When the (001) surface of SrAu4Al8Si [P4mm] (ending in Sr over Si) is calculated with r2SCAN, the vacuum work function is 2.04 eV.
We ran r2SCAN on a (001)-oriented surface of tetragonal barium lanthanum boride (Ba$_2$LaB$_{18}$) [P4/mmm] (Ba termination above B, 4 B, B and Ba) and found that its vacuum work function is 1.82 eV.
When a (011)-oriented surface of orthorhombic HfFe$_6$Ga$_6$ intermetallic [Immm] (2 Ga termination above Fe) is calculated with r2SCAN, the vacuum work function is 4.59 eV.
When a (010)-oriented surface of monoclinic lanthanum cobalt iridium oxide (La$_2$CoIrO$_6$) [P2$_1$/c] (2 O termination above La) is calculated with r2SCAN, the vacuum work function is 4.40 eV.
We ran r2SCAN on a (001)-oriented surface of tetragonal strontium nickel antimonide (SrNi$_2$Sb$_2$) [I4/mmm] (a half layer of Sr termination above Sb) and found that its vacuum work function is 2.36 eV.
We ran r2SCAN on the (111) surface of half-Heusler MgAuSn [F-43m] (ending in Mg over Au) and found that its vacuum work function is 3.06 eV.
When the (100) surface of La6Mg23C [Fm-3m] (ending in 4 Mg over 4 Mg and La) is calculated with r2SCAN, the vacuum work function is 3.44 eV.
When a (100)-oriented surface of tetragonal Sc$_2$IrPt intermetallic [P4/mmm] (IrPt termination above 2 Sc) is calculated with r2SCAN, the vacuum work function is 4.67 eV.
When a (100)-oriented surface of monoclinic silver chromium fluoride (Ag$_3$CrF$_7$) [Cm] (a half layer of F termination above 2 F and F) is calculated with r2SCAN, the vacuum work function is 7.16 eV.
When the (001) surface of ScMg5In2 [Amm2] (ending in 2 Mg over In) is calculated with r2SCAN, the vacuum work function is 3.66 eV.
When a (001)-oriented surface of orthorhombic LaPtGa$_2$Al intermetallic [Imm2] (a half layer of La termination above Pt) is calculated with r2SCAN, the vacuum work function is 2.12 eV.
We ran r2SCAN on the (101) surface of PaC2 [I4/mmm] (ending in half a plane of Pa over C) and found that its vacuum work function is 1.72 eV.